{"compound": "SnAgLa", "space_group": "P6_3mc", "method": "r2SCAN", "magnetic moment per atom [Bohr magnetons per atom]": 0.00}
{"compound": "AuIrTh", "space_group": "P4/nmm", "method": "r2SCAN", "magnetic moment per atom [Bohr magnetons per atom]": 0.00}
{"compound": "antifluorite dipotassium monoxide", "method": "r2SCAN", "magnetic moment per atom [Bohr magnetons per atom]": 0.00}
{"compound": "Sr2SF2", "space_group": "P-3m1", "method": "optB86b-vdW", "magnetic moment per atom [Bohr magnetons per atom]": 0.00}
{"compound": "ZrCu2Cl6", "space_group": "C2", "method": "r2SCAN+rVV10", "magnetic moment per atom [Bohr magnetons per atom]": 0.00}
{"compound": "In4Mg5Li6Cl20", "space_group": "P2_1/c", "method": "r2SCAN+rVV10", "magnetic moment per atom [Bohr magnetons per atom]": 0.00}
{"compound": "Hg3Li2Na3", "space_group": "P6_3/mcm", "method": "r2SCAN+rVV10", "magnetic moment per atom [Bohr magnetons per atom]": 0.00}
{"compound": "LiKF2", "space_group": "I-42d", "method": "r2SCAN", "magnetic moment per atom [Bohr magnetons per atom]": 0.00}
{"compound": "SrPH", "space_group": "R3m", "method": "r2SCAN", "magnetic moment per atom [Bohr magnetons per atom]": 0.00}
{"compound": "LiBH4", "space_group": "Ama2", "method": "r2SCAN", "magnetic moment per atom [Bohr magnetons per atom]": 0.00}
{"compound": "AgTaB2O6", "space_group": "R-3", "method": "r2SCAN", "magnetic moment per atom [Bohr magnetons per atom]": 0.00}
{"compound": "GaY2TlS4", "space_group": "R-3m", "method": "r2SCAN", "magnetic moment per atom [Bohr magnetons per atom]": 0.00}
{"compound": "AlCuGeS4", "space_group": "I-4", "method": "rev-vdW-DF2", "magnetic moment per atom [Bohr magnetons per atom]": 0.00}
{"compound": "YRbSe4", "space_group": "P4/nbm", "method": "r2SCAN+rVV10", "magnetic moment per atom [Bohr magnetons per atom]": 0.00}
{"compound": "Pt4Th3Sb4", "space_group": "I-42m", "method": "r2SCAN+rVV10", "magnetic moment per atom [Bohr magnetons per atom]": 0.00}
{"compound": "PtI2 (platinous iodide)", "space_group": "Pnnm", "method": "r2SCAN+D4", "magnetic moment per atom [Bohr magnetons per atom]": 0.00}
{"compound": "HoBiThO2", "space_group": "I4mm", "method": "PBEsol", "remark": "4f moments left out", "magnetic moment per atom [Bohr magnetons per atom]": 0.00}
{"compound": "Mg(NH2)2", "space_group": "Ibam", "method": "r2SCAN+D3", "magnetic moment per atom [Bohr magnetons per atom]": 0.00}
{"compound": "La2C2I", "space_group": "C2/c", "method": "r2SCAN+rVV10", "magnetic moment per atom [Bohr magnetons per atom]": 0.00}
{"compound": "Au3Li", "space_group": "I4/mmm", "method": "PBEsol", "magnetic moment per atom [Bohr magnetons per atom]": 0.00}
{"compound": "BaBeB2O5", "space_group": "C2", "method": "r2SCAN+rVV10", "magnetic moment per atom [Bohr magnetons per atom]": 0.00}
{"compound": "SrGe2As2", "space_group": "R-3m", "method": "vdW-DF3-opt2", "magnetic moment per atom [Bohr magnetons per atom]": 0.00}
{"compound": "MgPt2Al2", "space_group": "P-3m1", "method": "PBEsol", "magnetic moment per atom [Bohr magnetons per atom]": 0.00}
{"compound": "Cd3Hg2AuYb3", "space_group": "P-62m", "method": "r2SCAN", "magnetic moment per atom [Bohr magnetons per atom]": 0.00}
{"compound": "YbCuSi", "space_group": "P63/mmc", "method": "r2SCAN", "remark": "the magnetic order is undecided", "magnetic moment per atom [Bohr magnetons per atom]": 0.00}
{"compound": "NaYF4 (sodium yttrium tetrafluoride)", "space_group": "P4/mmm", "method": "r2SCAN", "magnetic moment per atom [Bohr magnetons per atom]": 0.00}
{"compound": "CrTiH3", "space_group": "R3m", "method": "r2SCAN", "magnetic moment per atom [Bohr magnetons per atom]": 0.00}
{"compound": "Zn2Pd3TiH", "space_group": "Cmmm", "method": "r2SCAN", "magnetic moment per atom [Bohr magnetons per atom]": 0.00}
{"compound": "Ti3NaN4", "space_group": "Cmmm", "method": "r2SCAN", "magnetic moment per atom [Bohr magnetons per atom]": 0.00}
{"compound": "SnCdSiS4", "space_group": "I-4", "method": "r2SCAN+rVV10", "magnetic moment per atom [Bohr magnetons per atom]": 0.00}
{"compound": "GaInMg5", "space_group": "C2/m", "method": "r2SCAN", "magnetic moment per atom [Bohr magnetons per atom]": 0.00}
{"compound": "Zr4RhPd", "space_group": "I422", "method": "r2SCAN", "magnetic moment per atom [Bohr magnetons per atom]": 0.00}